Simulation summary

Formula; Theory; γ_int [J/m^2]
YAs/Ga₂AsP (001) interface; r2SCAN; 1.08
MoSi₂/ZnSe (001) interface; r2SCAN; 2.07
Pb/Ge (111) interface; r2SCAN; 0.454
HfB2 on BeTe(110); r2SCAN; 1.95